First-principles data

compound & symmetry & case & method & remark & result & experiment \\
\hline
CdAl₄Sb₄S & I4̄, tetragonal & - & a search for surface states (r²SCAN) & may differ on a face or cut of like energy & calculated surface Eg with a semi-local functional 0.99 eV & - \\
chalcopyrite BeSiAs₂ & I4̄2d, tetragonal & - & HSE06 hybrid DFT & - & calculated Eg^dir 1.66 eV & - \\
Cu₃POSe₃ & Cm, monoclinic & Si(Se) & the study of a defect (r²SCAN, against HSE06's band edges) & - & mid-gap defect formation energy in the most favourable chemical-potential limit 5.39 eV & - \\
ZnHfO₃ & R3̄c, rhombohedral & - & r2SCAN meta-GGA & no self-trapped carrier was found & electron self-trapping energy 0.00 eV; self-trapping energy of a metal- or metalloid-centered electron polaron 0.00 eV & - \\
CdMn7O12 & Im-3 & - & r2SCAN meta-GGA & - & maximum local magnetic moment 3.36 μ_B; magnitude of the spin polarisation P at the Fermi energy 100 % & - \\
Sc2NbAlB8 & P6/mmm & - & r2SCAN meta-GGA & - & ΔHf -0.7 eV/atom & - \\
TlTiTaO₅ & Pnma, orthorhombic & - & HSE06 hybrid DFT & - & ΔHf -2.7 eV/atom & - \\
molybdenite (MoS₂) & P6₃/mmc, hexagonal & - & HSE06 hybrid DFT & - & calculated Eg^dir 2.08 eV; calculated band gap including spin-orbit coupling 1.46 eV & - \\
Ca2GeO4 & Pbam & (101) surface & r2SCAN meta-GGA & - & surface energy per unit area 0.8 J/m2 & - \\
RbHfF₅ & Cmce, orthorhombic & - & r2SCAN meta-GGA & - & ΔHf -3.9 eV/atom & - \\
SrB₂S₄ & P2₁/c, monoclinic & - & r²SCAN+rVV10 & - & density 3.02 g cm⁻³; energy relative to the most stable decomposition products -16 meV per atom; E_coh per atom 4.96 eV/atom & - \\
CdS & P6₃mc, hexagonal & - & HSE06 hybrid DFT & - & calculated Eg^dir 2.16 eV & CdS (sphalerite, F-43m): band gap 2.42 eV (298 K) \\
UCl₄F & I4/m, tetragonal & - & r²SCAN+rVV10 & - & maximum local magnetic moment 1.00 μ_B; net magnetization 0.00 T; energy of the lowest non-ferromagnetic order relative to the ferromagnetic state -1 meV per magnetic atom & - \\
GdNi2Ge2 & I4/mmm & - & r2SCAN meta-GGA & - & magnetic moment per atom 0.0 μB/atom & - \\
BaCu₂Ga₂ & C2/c, monoclinic & - & r2SCAN meta-GGA & - & density 6.19 g cm⁻³; energy relative to the most stable decomposition products 36 meV per atom; E_coh per atom 3.41 eV/atom; total density of states (TDOS) at EF 0.30 per eV per atom & - \\
ZrTiAl & P6₃/mmc, hexagonal & - & r2SCAN meta-GGA & - & volume per atom 19 A^3/atom & - \\
Hf₃Ru₃GeAs₂ & P6̄2m, hexagonal & (112̄1) face & r2SCAN meta-GGA & - & surface energy per unit area 1.5 J/m2 & - \\
thorutite (ThTi₂O₆) & - & (110) face & r2SCAN meta-GGA & - & surface energy per unit area 0.8 J/m2 & - \\
LuYO₂(O₂) & P3m1, trigonal & - & r²SCAN+rVV10 & - & ΔHf -3.1 eV/atom & - \\
L12 ScPt3 & Pm-3m & (111) surface & RPBE & - & ΔE_OH* (RPBE) -0.33 eV & - \\
Tl2Cu2S3 & Pnma & - & r2SCAN meta-GGA & - & ΔHf -0.3 eV/atom & - \\
Sc₃GeSe₂ & C2/m, monoclinic & - & r2SCAN meta-GGA & - & K0 83 GPa & - \\
Ba₃FeN₃ & P6₃/m, hexagonal & (101̄2) face & r2SCAN meta-GGA & - & surface energy per unit area 0.6 J/m2 & - \\
β-Ta₃Ge & - & - & r²SCAN+rVV10 & - & K0 218 GPa & - \\
CdSe & P6₃mc, hexagonal & (112̄0) face & r²SCAN+rVV10 & - & electron affinity at the semilocal level 4.97 eV; IE (semilocal DFT) 6.00 eV & CdSe (wurtzite, P63mc): electron affinity 4.95 eV (300 K), ionisation energy 6.62 eV (photothreshold) \\
MgTeO₄ & P2₁/c, monoclinic & - & r2SCAN meta-GGA & - & ion-clamped dielectric constant (r²SCAN) 3.68 & - \\
Co(SCN)₂ & C2/m, monoclinic & - & r²SCAN+rVV10 & - & ΔHf 0.1 eV/atom & formation enthalpy 101 kJ/mol (298 K) \\
CdZrTeO6 & P312 & - & r²SCAN+rVV10 & - & density 6.06 g cm⁻³; energy relative to the most stable decomposition products 64 meV per atom; E_coh per atom 5.03 eV/atom & - \\
Heusler Pd2MnAl & Fm-3m & - & r2SCAN meta-GGA & the magnetic order is undecided & maximum local magnetic moment 4.07 μ_B; net magnetization 0.88 T; magnitude of the spin polarisation P at the Fermi energy 19 %; energy of the lowest non-ferromagnetic order relative to the ferromagnetic state 0.0 meV per magnetic atom & Pd2MnAl (phase not stated): ordered moment 4.4 μB (for Mn, disordered, neutron diffraction) \\
Hf₂TiN₃ & I4/mmm, tetragonal & - & OFR2 & - & volume per atom 11 A^3/atom & - \\
PbSb2O6-type CaSb₂O₆ & P3̄1m, trigonal & (0001) face & r²SCAN+rVV10 & - & electron affinity at the semilocal level 2.28 eV; IE (semilocal DFT) 5.90 eV & - \\
AgCdInS3 & Cc & (010) surface & HSE06, as a correction to r²SCAN+rVV10 & - & HSE06 ionization potential of the most stable surface 6.42 eV; depth of the HSE06 conduction band minimum below the vacuum level 4.66 eV & - \\